{"compound": "TaN", "space_group": "P-62m", "system": "Bi substituting for Ta (6-fold site), 1 in 18", "method": "vdW-DF-C09", "density of states within about 0.4 eV of the Fermi level [states/eV per atom]": 0.144}
{"compound": "Mg4ScSe5", "space_group": "I4/mmm", "system": "(100) surface, 7.7 Å film", "method": "rev-vdW-DF2", "remark": "doubtful: it includes the strain energy of another functional's geometry", "surface energy [J/m2]": 0.9}
{"compound": "Ni3P", "space_group": "#63", "system": "(001) surface plane, 16.4 Å film", "method": "HSE06 hybrid DFT", "computed band gap [eV]": 0.0, "experiment": "bulk Ni3P (I-4): band gap 0 eV (a metal, no gap)"}
{"compound": "SrSn2Se3", "space_group": "P-3m1", "system": "(10-10) surface, 11.1 Å film", "method": "HSEsol", "electron affinity [eV]": 4.2}
{"compound": "CsCdBiBr6", "space_group": "#149", "method": "HSE06 hybrid DFT", "computed band gap [eV]": 4.4}
{"compound": "ordered Ge0.5Si4.5C", "space_group": "#25", "system": "Si-site P (P_{Si}) (site 2 of 9), 1 in 36", "method": "r2SCAN+SOC", "density of states within about 0.4 eV of the Fermi level [states/eV per atom]": 0.114}
{"compound": "ordered Hf0.25Ti0.75O2", "space_group": "#8", "system": "neutral O vacancy (V_{O}) (site 5 of 8), 36-atom cell, from the pure elements", "method": "WC", "remark": "doubtful: it includes the strain energy of another functional's geometry", "defect formation energy [eV]": 6.2}
{"compound": "alpha-TeO2", "space_group": "P41212", "system": "Cr substituting for Te, 1 in 8", "method": "HSE06 hybrid DFT", "remark": "doubtful", "computed gap between filled and empty levels [eV]": 2.746}